First-principles data

At the r2SCAN+U level, Ca2TaMoO6 (space group P21/m) shows an electron effective mass along the b axis of 1.2 m_0, an effective mass of electrons in the [101] direction of 4.2 m_0 and an effective mass of electrons at an angle of 3° to [10−1] of 22 m_0. According to r2SCAN+rVV10, C₇H₁₅F₆N₂O₂P (space group P2₁) has an electron effective mass along a direction 3° from [100] of 3.8 m_0, an electron effective mass along the b axis of 17 m_0 and an effective mass of electrons at an angle of 3° to the normal of the ab plane of 30 m_0. At the r²SCAN level, MnTl₂Na₂O₆ (space group C2/m) shows an electron effective mass along a direction 2° from [100] of 0.33 m_0, an electron effective mass along the b axis of 0.40 m_0 and an effective mass of electrons at an angle of 2° to the normal of the ab plane of 1.0 m_0. According to r²SCAN, double perovskite OsPr₂LiO₆ has an effective mass of electrons at an angle of 19° to the normal of the ab plane of 2.0 m_0, an electron effective mass along the b axis of 3.8 m_0 and an electron effective mass along a direction 19° from [100] of 4.7 m_0. According to r2SCAN+rVV10, PuAcK₂Te₄ (space group P2/m) has an electron effective mass along a direction 9° from [100] of 7.2 m_0, an electron effective mass along the b axis of 23 m_0 and an effective mass of electrons at an angle of 9° to the normal of the ab plane of 43 m_0. According to r²SCAN, SrHfSi3O9 (space group P-6c2) has an electron effective mass in the ab plane of 0.54 m_0 and an electron m* (∥ c) of 0.53 m_0. At the r2SCAN+rVV10 level, Pu₂Na₃SbTe₆ (space group C2/m) shows an effective electron mass in the a direction of 5.7 m_0 and an electron effective mass along the b axis of 27 m_0. At the r²SCAN level, HfRaTeO₆ (space group P-31c) shows an electron effective mass in the ab plane of 0.47 m_0 and an electron m* (∥ c) of 1.3 m_0. According to r²SCAN, IrSnSe (space group P2₁/c) has an electron effective mass along a direction 18° from [100] of 1.7 m_0, an effective mass of electrons at an angle of 18° to the normal of the ab plane of 2.3 m_0 and an electron effective mass along the b axis of 2.3 m_0. At the r²SCAN level, phosphoryl nitride (space group P3₂) shows an electron effective mass in the ab plane of 2.1 m_0 and an electron m* (∥ c) of 1.2 m_0. At the r2SCAN+U level, Ba2CeReO6 (space group C2/m) shows an electron effective mass m* parallel to the reciprocal axis a* of 6.8 m_0, an electron m* (∥ c) of 13 m_0 and an electron effective mass along the b axis of 13 m_0. According to r²SCAN, Cu₃KSe₂ (space group C2/m) has an effective mass of electrons at an angle of 6° to the normal of the ab plane of 0.18 m_0, an electron effective mass along a direction 6° from [100] of 0.24 m_0 and an electron effective mass along the b axis of 0.26 m_0. At the r2SCAN+rVV10 level, SrTlAsS₄ (space group P2₁/m) shows an electron effective mass along the b axis of 0.54 m_0, an electron effective mass in a direction tilted 5 degrees from the c axis of 0.71 m_0 and an effective mass of conduction electrons along a direction inclined 5° to the reciprocal lattice vector a* of 1.1 m_0. At the r2SCAN+rVV10 level, Rb3UTe4 (space group P2/c) shows an electron m* (∥ c) of 3.5 m_0 and an electron effective mass along the b axis of 33 m_0. At the r²SCAN level, Er₄BaSi₅O₁₇ (space group P2₁/m) shows an effective mass of electrons at an angle of 6° to [101] of 0.46 m_0, an electron effective mass along the b axis of 0.48 m_0 and an effective mass of electrons at an angle of 6° to [10−1] of 0.49 m_0. At the r2SCAN+U+rVV10 level, CsGeVI₆ (space group C2) shows an electron effective mass along the b axis of 6.0 m_0 and an effective electron mass in the a direction of 7.2 m_0. According to r2SCAN+rVV10, ZrPu₂K₃Te₆ (space group C2/m) has an electron effective mass along the b axis of 2.5 m_0, an electron effective mass along a direction 5° from [100] of 3.1 m_0 and an effective mass of electrons at an angle of 5° to the normal of the ab plane of 20 m_0. At the r²SCAN level, MnLi₇N₄ (space group P4₂/nmc) shows an electron effective mass in the ab plane of 1.4 m_0 and an electron m* (∥ c) of 48 m_0. According to r2SCAN+rVV10, LiY2AgTe4 (space group P2/m) has an electron effective mass along a direction 18° from [100] of 0.48 m_0, an electron effective mass along the b axis of 0.55 m_0 and an effective mass of electrons at an angle of 18° to the normal of the ab plane of 0.62 m_0. At the r²SCAN level, Sr2CuO2Cl (space group R-3m) shows an electron effective mass in the ab plane of 0.90 m_0 and an electron m* (∥ c) of 0.95 m_0. At the r²SCAN level, AuAgK₂O₄ (space group Amm2) shows an effective electron mass in the a direction of 0.60 m_0, an electron m* (∥ c) of 2.1 m_0 and an electron effective mass along the b axis of 5.0 m_0. At the r²SCAN level, InMg₂PN₄ (space group Pmn2₁) shows an effective electron mass in the a direction of 0.23 m_0, an electron m* (∥ c) of 0.36 m_0 and an electron effective mass along the b axis of 0.37 m_0. At the r2SCAN+rVV10 level, C28H28Br2N4O10Zn (space group P-1) shows an effective mass of electrons at an angle of 9° to [1−10] of 3.9 m_0, an effective mass of electrons at an angle of 8° to [110] of 17 m_0 and an effective mass of electrons at an angle of 7° to the normal of the ab plane of 49 m_0. At the r2SCAN+rVV10 level, LaKTeSe (space group R3m) shows an electron effective mass in the ab plane of 0.60 m_0 and an electron m* (∥ c) of 0.70 m_0. According to r2SCAN+U+rVV10, CsFe2AuBr8 (space group C2/m) has an electron effective mass along the b axis of 8.0 m_0, an effective mass of electrons at an angle of 8° to [10−1] of 16 m_0 and an effective mass of electrons at an angle of 11° to [101] of 22 m_0. At the r2SCAN+rVV10 level, zirconium(III) chloride (space group C2/m) shows an effective mass of conduction electrons along a direction inclined 2° to the reciprocal lattice vector a* of 1.3 m_0, an electron effective mass along the b axis of 6.7 m_0 and an electron effective mass in a direction tilted 2 degrees from the c axis of 13 m_0. According to r2SCAN+rVV10, HfGaInCl₆ (space group P312) has an electron effective mass in the ab plane of 5.5 m_0 and an electron m* (∥ c) of 1.2 m_0. At the r2SCAN+U level, CrSrLiF₆ (space group P312) shows an electron effective mass in the ab plane of 14 m_0 and an electron m* (∥ c) of 8.7 m_0. At the r²SCAN level, lithium orthotitanate (space group Cmcm) shows an electron m* (∥ c) of 3.8 m_0, an electron effective mass along the b axis of 14 m_0 and an effective electron mass in the a direction of 26 m_0. According to r²SCAN, Au₂Cs₃Br (space group Immm) has an electron effective mass along the b axis of 0.48 m_0, an electron m* (∥ c) of 0.63 m_0 and an effective electron mass in the a direction of 0.66 m_0. At the r²SCAN level, CeThO4 (space group P4/mmm) shows an electron effective mass in the ab plane of 5.9 m_0 and an electron m* (∥ c) of 6.8 m_0. At the r2SCAN+rVV10 level, Ca2SiSe4 (space group Ama2) shows an electron m* (∥ c) of 0.43 m_0, an effective electron mass in the a direction of 0.59 m_0 and an electron effective mass along the b axis of 0.69 m_0.